{"formula": "HfSnGe2Si2N8", "sg": "P1", "xc": "PET-OMAD-S (machine-learned potential)", "transverse speed of sound in a polycrystal [km/s]": 3.594, "elastic Debye temperature [K]": 525.8}
{"formula": "CaCuF₄", "sg": "I4/mcm", "case": "neutral calcium antisite on the copper site, calculated in a cell of 24 atoms", "xc": "r²SCAN", "net spin moment of the cell [μB]": 3, "largest spin moment on one atom [μB]": 0.762}
{"formula": "chalcopyrite CuAlS₂", "xc": "r²SCAN+D3(BJ)", "remark": "doubtful: it includes the strain energy of another functional's geometry", "formation energy [eV per atom]": -1.0}
{"formula": "Lu2CoAl8", "sg": "Cmmm", "case": "La substituting for Lu, 1 in 6", "xc": "PBEsol", "lattice constant a [Å]": 5.875, "lattice constant b [Å]": 5.889, "lattice constant c [Å]": 10.99, "mean distance from the doped site to its 12 nearest neighbours [Å]": 2.998, "change in volume per atom [%]": 1.609}
{"formula": "Al₂PAs", "sg": "P3m1", "case": "(112̄0) facet, d_slab = 11.9 Å", "xc": "PBE", "surface energy [J/m²]": 0.7}
{"formula": "LaIrSi3", "sg": "I4mm", "case": "(100) surface, 8.5 Å film", "xc": "LDA", "computed band gap [eV]": 0.0, "lab value": "bulk LaIrSi3 (I4mm): band gap = 0 eV (a metal, no gap)"}
{"formula": "ZrTiN₂", "sg": "P4/mmm", "case": "(110) facet, d_slab = 4.4 Å", "xc": "PBE", "remark": "doubtful: it includes the strain energy of another functional's geometry", "surface energy [J/m²]": 1.2}
{"formula": "ZrTi3O8", "sg": "C222", "xc": "PBE", "lattice constant a [Å]": 5.449, "lattice constant b [Å]": 10.03, "lattice constant c [Å]": 5.456}
{"formula": "FeRuZnGe", "sg": "I4/mmm", "xc": "PET-OMat-S (machine-learned potential)", "shear modulus (Hill average) [GPa]": 42.93, "Young's modulus (Hill average) [GPa]": 116.5, "highest zone-centre vibration of the computed cell [cm⁻¹]": 252.0}
{"formula": "VAsBr", "sg": "P3m1", "xc": "MS2", "density of states within about 0.2 eV of the Fermi level [states/eV per atom]": 0.357, "mean Fermi velocity [10⁵ m/s]": 1.431, "spin polarisation near the Fermi level [%]": 64.24, "largest spin moment on one atom [μB]": 1.041}
{"formula": "Bi₂O₂Te", "sg": "I4/mmm", "case": "neutral tellurium antisite on the bismuth site, 25-atom supercell, elemental reference states", "xc": "LDA", "formation energy [eV]": 1.7}
{"formula": "zinc-blende CdS", "case": "(110) facet, d_slab = 8.2 Å", "xc": "SCAN", "remark": "doubtful: it includes the strain energy of another functional's geometry", "surface energy [J/m²]": 0.5}
{"formula": "Sc₃InN₄", "sg": "P2/c", "xc": "r²SCAN", "formation energy [eV per atom]": -1.6}
{"formula": "Ba₂AlTaO₆", "sg": "P4/mmm", "case": "neutral tantalum vacancy defect, calculated in a cell of 40 atoms", "xc": "LDA", "net spin moment of the cell [μB]": 5, "largest spin moment on one atom [μB]": 0.466}
{"formula": "AlBN₂", "case": "thin (112̄0)-oriented layer, ~7 Å thick, outermost N replaced by As", "xc": "HSE06@PBE", "computed smallest direct gap [eV]": 2.681}
{"formula": "VSiC₂", "sg": "P3m1", "case": "neutral silicon vacancy defect (site 1 of 2), 32-atom supercell, elemental reference states", "xc": "LAK", "remark": "doubtful: it includes the strain energy of another functional's geometry", "formation energy [eV]": 5.9}
{"formula": "L12 Ni₃Pt", "sg": "Pm3̄m", "xc": "PBEsol", "formation energy [eV per atom]": -0.1}
{"formula": "FeB-type TiSi", "sg": "Pnma", "case": "(001) facet, d_slab = 7.4 Å", "xc": "rev-vdW-DF2", "remark": "doubtful: it includes the strain energy of another functional's geometry", "surface energy [J/m²]": 2.7}
{"formula": "2H-MoS2", "sg": "P63/mmc", "case": "Bi substituting for Mo, under +1% of biaxial strain in the (0001) plane, 1 in 8", "xc": "PBE", "remark": "doubtful", "net spin moment of the cell [μB]": 0.995}
{"formula": "W₂B", "sg": "I4/mcm", "xc": "SevenNet-l3i5 (machine-learned potential)", "formation energy [eV per atom]": -0.3, "lab value": "formation enthalpy = -65.3 kJ/mol, or -0.226 eV/atom (tetragonal C16 CuAl2-type, 298 K)"}
{"formula": "fluorite CaF₂", "case": "(111) facet, d_slab = 6.4 Å", "xc": "PBE", "mean distance to the nearest neighbour [Å]": 2.369, "distance between the film's outermost nuclei [Å]": 4.791, "shortest distance between two atoms [Å]": 2.356}
{"formula": "In₂GaNAs₂", "sg": "Imm2", "case": "(100) facet, d_slab = 3.9 Å", "xc": "PBE", "mean distance to the nearest neighbour [Å]": 2.154, "distance between the film's outermost nuclei [Å]": 3.029, "shortest distance between two atoms [Å]": 1.857}
{"formula": "In₂AsSb", "sg": "P3m1", "case": "neutral indium vacancy defect (next to 3 As and 1 Sb), referenced to the elemental phases, 36 atoms per supercell, biaxial ε_∥ = +1% in (0001)", "xc": "PBE", "remark": "doubtful", "formation energy [eV]": 2.7}
{"formula": "LaRu₂Si₂", "sg": "I4/mmm", "case": "neutral silicon vacancy defect, 25-atom supercell, elemental reference states", "xc": "SevenNet-l3i5 (machine-learned potential)", "formation energy [eV]": 3.8}